Simulation summary

Crystal  System  Method  Remark  Result
heavily Bi-doped diamond (Fd-3m, doping concentration 1.4 × 10²¹ cm⁻³, 0.781% of C lattice sites)  periodic dopants in the neutral charge state, lattice vectors of the r2SCAN-relaxed undoped host, spin-orbit effects omitted  TASK on r²SCAN geometries  not checked against measurements; its carriers are neither clearly free nor bound  cell volume times rms matrix element of the dopant potential between conduction states separated by 0.88 Å⁻¹ and lying 0.00 eV from the band edge 13 eV Å³
chlorinated monoclinic HfO2(-111), with 2.3 terminal Cl and 6.9 bridging Cl per nm²  recoil ejection of O from the surface, kick 25° from the outward normal at a random open azimuth to the O atom, which has 3 O-Hf bonds to the surface and lies 2.20 Å below the highest atom, 1.31 nm² cell at 0 K, one trajectory after a recoil of 11.75 eV  r²SCAN molecular dynamics  -  normal translational energy En of O at time 5.37 fs 8.54 eV; normal translational energy En of O at time 10.55 fs 5.53 eV; normal translational energy En of O at time 17.28 fs 2.93 eV; normal translational energy En of O at time 27.72 fs 1.52 eV; normal translational energy En of O at time 42.41 fs 0.98 eV; normal translational energy En of O at time 54.99 fs 0.90 eV
the reaction SiH3CH3* → SiH2CH3* + H* on Si-terminated NiSi2(111) precovered with 7.8 CO per nm²  1.15 nm² cell  rev-vdW-DF2  this method missed its lab check on clean surfaces' barriers; the layer has a lower arrangement that the search missed; the surface itself rearranges; the layer is metastable; it binds differently on the clean surface  change in transition-state energy from the clean surface, with both energies relative to the gas -0.33 eV
near-interface O vacancy with incorporated H in the Al2O3/Ge(001) stack  0.4 Å deep in a-Al2O3 from interface 1 (top (001) surface of Ge)  r2SCAN meta-GGA  one site in one model; this method missed its lab check  length of the Ge-H bond, charge +1 1.521 angstrom; germanium–hydrogen harmonic stretching wavenumber, charge state +1 2176 cm⁻¹; Ge-H stretch wavenumber with anharmonic correction, charge +1 2114 cm⁻¹; harmonic Ge-D stretch wavenumber at charge state +1 1550 cm⁻¹; anharmonic Ge-D stretch wavenumber at charge state +1 1518 cm⁻¹
reaction Ru(chd)(CO)3* → Ru(CO)3* + chd* on Al-terminated RuAl(100) precovered with 14.9 Al per nm²  1.61 nm² cell, chd: 1,3-cyclohexadiene  harmonic transition-state theory on RPBE//rev-vdW-DF2  the layer is metastable; DFT didn't follow the whole path; may be too fast, as any rise to the separated fragments isn't counted  base-10 logarithm of the reactive sticking coefficient at 300 °C -23.3
4H-SiC  manganese dopant on a silicon site (Mn_{Si}), 1×10²⁰ defects per cm³ on Si k sites of the 4H polytype, -1 charge state, 4 unpaired electrons each, excluding scattering by free carriers  HSE06 (partly with r²SCAN force constants) + T-matrix and Boltzmann transport  the same calculation in r2SCAN missed its lab check on dopants that give free carriers; the defect's scattering is probably a little low; leaves out scattering by the defect's spin or reorientation; rough, as its electronic state depends on the k-points  κL (⊥ c, 300 K) 187 W/mK; lattice thermal conductivity along the c axis at 300 K 162 W/mK
the gas-phase dissociative electron attachment e⁻ + ScEt2(OH) → ScEt2 + OH⁻  -  ωB97M-V//ωB97X-D3(BJ)  not checked against measurements  0 K thermochemical threshold energy 3.98 eV
TS of the gas-phase protonolysis MoOCl4 + CH3C(O)OH → MoO(CH3C(O)O)Cl3 + HCl  on the singlet surface  ωB97X-D3(BJ)  -  bond-breaking Mo···Cl distance 3.97 angstrom; Mayer bond index of the breaking Mo···Cl bond 0.06; bond-breaking H···O distance 1.91 angstrom; Mayer bond index of the breaking H···O bond 0.02; length of the developing molybdenum–oxygen bond 1.94 angstrom; Mayer's bond order for the nascent molybdenum-oxygen bond 0.87